DFT results

[r2SCAN+D3(BJ)] S1 Sn2 Te7 V2 [P3m1, #156]: ρ = 6.412 g/cm^3, average nearest-neighbour interatomic distance = 2.828 Å, a = 3.617 Å, unit-cell edge length c = 28.91 Å, average distance from the Sn site to its 6 nearest neighbors = 3.033 Å
[HSE06+D3] S5 Se3 Sn2 Zr2 [P3m1, #156]: ρ = 4.636 g/cm^3, average nearest-neighbour interatomic distance = 2.592 Å, a = 3.704 Å, unit-cell edge length c = 24.63 Å, average distance from the Zr site to its 6 nearest neighbors = 2.617 Å
[r2SCAN] Ge1 Nb2 P7 Ta2 [P1, #1]: ρ = 7.106 g/cm^3, average nearest-neighbour interatomic distance = 2.492 Å, a = 4.740 Å, lattice constant b = 6.548 Å, unit-cell edge length c = 6.962 Å, first-shell ⟨d⟩ at the Ge site = 2.366 Å
[PBEsol] Ag2 Au1 Ga4 [C2/m, #12]: ρ = 9.268 g/cm^3, average nearest-neighbour interatomic distance = 2.634 Å, a = 8.060 Å, lattice constant b = 3.232 Å, unit-cell edge length c = 9.872 Å, conventional unit-cell parameter β = 105.5 degrees
[PBEsol] Nb1 Pd2 Si4 Zr1 [Pm, #6]: ρ = 6.826 g/cm^3, average nearest-neighbour interatomic distance = 2.502 Å, a = 4.826 Å, lattice constant b = 3.691 Å, unit-cell edge length c = 6.958 Å, conventional unit-cell parameter β = 91.06 degrees
[r2SCAN] AcMnTeO6 [P-31c]: ρ = 6.590 g/cm^3, average nearest-neighbour interatomic distance = 2.006 Å, a = 5.237 Å, unit-cell edge length c = 10.73 Å
[r2SCAN] Ge1 Nb1 Zr1 [P4/nmm, #129]: ρ = 7.615 g/cm^3, average nearest-neighbour interatomic distance = 2.770 Å, a = 3.847 Å, unit-cell edge length c = 7.566 Å, average distance from the Nb site to its 8 nearest neighbors = 2.743 Å
[r2SCAN] Cd1 Mo1 Ti2 [P4/mmm, #123]: ρ = 7.302 g/cm^3, average nearest-neighbour interatomic distance = 2.764 Å, a = 3.250 Å, unit-cell edge length c = 6.549 Å, average distance from the Ti site to its 9 nearest neighbors = 2.829 Å
[r2SCAN] Al1 Mo2 Ta1 W2 [I4/mmm, #139]: ρ = 13.34 g/cm^3, average nearest-neighbour interatomic distance = 2.730 Å, a = 4.521 Å, unit-cell edge length c = 18.70 Å, average distance from the Al site to its 8 nearest neighbors = 2.736 Å
[r2SCAN] Bi1 Ca2 O6 Ta1 [Fm-3m, #225]: ρ = 6.220 g/cm^3, average nearest-neighbour interatomic distance = 2.202 Å, a = 8.455 Å, shortest distance between bismuth and a neighbouring atom = 2.259 Å
[PBEsol] Bi1 Cs1 Te2 [R3m, #160]: ρ = 6.247 g/cm^3, average nearest-neighbour interatomic distance = 3.296 Å, a = 4.553 Å, unit-cell edge length c = 26.52 Å, average distance from the Te site to its 3 nearest neighbors = 3.146 Å
[PBEsol] BaGdGe2 [Cmcm]: ρ = 6.724 g/cm^3, average nearest-neighbour interatomic distance = 2.879 Å, a = 4.437 Å, lattice constant b = 14.90 Å, unit-cell edge length c = 6.574 Å, average distance from the Gd site to its 8 nearest neighbors = 3.103 Å
[r2SCAN] Cd1 Ge1 O6 Te1 [P-31c, #163]: ρ = 6.283 g/cm^3, average nearest-neighbour interatomic distance = 1.953 Å, a = 5.054 Å, unit-cell edge length c = 9.763 Å
[r2SCAN] Al1 Co2 Rh2 Ti2 Zn1 [Imma, #74]: ρ = 8.205 g/cm^3, average nearest-neighbour interatomic distance = 2.536 Å, a = 5.944 Å, lattice constant b = 11.77 Å, unit-cell edge length c = 5.921 Å
[r2SCAN] Cd1 Fe4 Ta1 [F-43m, #216]: ρ = 10.48 g/cm^3, average nearest-neighbour interatomic distance = 2.569 Å, a = 6.892 Å, average distance from the Cd site to its 16 nearest neighbors = 2.890 Å
[r2SCAN] As1 B1 Nb1 O1 [P4/nmm, #129]: ρ = 6.247 g/cm^3, average nearest-neighbour interatomic distance = 2.295 Å, a = 3.308 Å, unit-cell edge length c = 9.459 Å, average distance from the Nb site to its 4 nearest neighbors = 2.115 Å
[r2SCAN] InB2N2P [P3m1]: ρ = 4.877 g/cm^3, average nearest-neighbour interatomic distance = 1.767 Å, a = 3.116 Å, unit-cell edge length c = 15.83 Å, first-shell ⟨d⟩ at the In site = 2.074 Å
[r2SCAN] WMo3VC5 [Amm2]: ρ = 9.504 g/cm^3, average nearest-neighbour interatomic distance = 2.173 Å, a = 2.803 Å, lattice constant b = 2.901 Å, unit-cell edge length c = 25.04 Å, average distance from the V site to its 6 nearest neighbors = 2.155 Å
[r2SCAN] Ni1 Pd4 Se1 [C2/m, #12]: ρ = 10.64 g/cm^3, average nearest-neighbour interatomic distance = 2.564 Å, a = 9.215 Å, lattice constant b = 4.333 Å, unit-cell edge length c = 5.427 Å, conventional unit-cell parameter β = 125.8 degrees
[r2SCAN] S6 Se1 Sn7 [R-3, #148]: ρ = 5.256 g/cm^3, average nearest-neighbour interatomic distance = 2.854 Å, a = 10.91 Å, unit-cell edge length c = 10.13 Å, average distance from the Sn site to its 6 nearest neighbors = 2.920 Å
[PBEsol] BaAg2Al [Cmcm]: ρ = 6.308 g/cm^3, average nearest-neighbour interatomic distance = 2.810 Å, a = 4.352 Å, lattice constant b = 12.24 Å, unit-cell edge length c = 7.514 Å, average distance from the Ag site to its 4 nearest neighbors = 2.688 Å
[HSE06] Ca2 Hf1 O4 [I4/mmm, #139]: ρ = 5.442 g/cm^3, average nearest-neighbour interatomic distance = 2.078 Å, a = 4.041 Å, unit-cell edge length c = 12.06 Å, average distance from the Hf site to its 6 nearest neighbors = 2.034 Å
[r2SCAN] Ag2 Co1 Y3 [P4/mmm, #123]: ρ = 6.703 g/cm^3, average nearest-neighbour interatomic distance = 3.047 Å, a = 3.495 Å, unit-cell edge length c = 10.98 Å, average distance from the Co site to its 8 nearest neighbors = 2.968 Å
[r2SCAN] YTaGe [I4/mmm]: ρ = 8.981 g/cm^3, average nearest-neighbour interatomic distance = 2.849 Å, a = 4.016 Å, unit-cell edge length c = 15.70 Å, average distance from the Ta site to its 8 nearest neighbors = 2.820 Å
[r2SCAN] Cr1 Hf8 Ir4 V3 [Pm-3m, #221]: ρ = 14.40 g/cm^3, average nearest-neighbour interatomic distance = 2.796 Å, a = 6.518 Å, average distance from the Hf site to its 8 nearest neighbors = 2.823 Å
[HSE06] Hg1 Mn1 S1 Se1 [Cm, #8]: ρ = 5.864 g/cm^3, average nearest-neighbour interatomic distance = 2.524 Å, a = 15.41 Å, lattice constant b = 4.206 Å, unit-cell edge length c = 7.225 Å, conventional unit-cell parameter β = 117.6 degrees
[PBEsol] Au1 In1 O2 [R-3m, #166]: ρ = 9.731 g/cm^3, average nearest-neighbour interatomic distance = 2.072 Å, a = 3.313 Å, unit-cell edge length c = 18.51 Å, average distance from the Au site to its 2 nearest neighbors = 2.036 Å
[PBEsol] Ag1 C2 Na1 [P4₂/mmc, #131]: ρ = 3.028 g/cm^3, average nearest-neighbour interatomic distance = 1.887 Å, a = 5.166 Å, unit-cell edge length c = 6.367 Å, average distance from the Na site to its 8 nearest neighbors = 3.097 Å
[PBEsol] Cd1 Mg3 Pb1 Se1 Te4 [Cm, #8]: ρ = 4.743 g/cm^3, average nearest-neighbour interatomic distance = 2.738 Å, a = 23.66 Å, lattice constant b = 4.623 Å, unit-cell edge length c = 6.530 Å, conventional unit-cell parameter β = 105.7 degrees
[r2SCAN] Cu2 Hg1 S2 Se2 Ti1 [Fmm2, #42]: ρ = 5.704 g/cm^3, average nearest-neighbour interatomic distance = 2.359 Å, a = 7.946 Å, lattice constant b = 7.960 Å, unit-cell edge length c = 11.00 Å, average distance from the Ti site to its 4 nearest neighbors = 2.358 Å
[r2SCAN] In1 N1 Zr3 [Pm-3m, #221]: ρ = 7.287 g/cm^3, average nearest-neighbour interatomic distance = 2.442 Å, a = 4.510 Å, average distance from the Zr site to its 2 nearest neighbors = 2.255 Å
[r2SCAN+rVV10] B4 In1 N2 Sb3 [R3m, #160]: ρ = 6.013 g/cm^3, average nearest-neighbour interatomic distance = 1.980 Å, a = 3.222 Å, unit-cell edge length c = 50.82 Å, first-shell ⟨d⟩ at the Sb site = 2.157 Å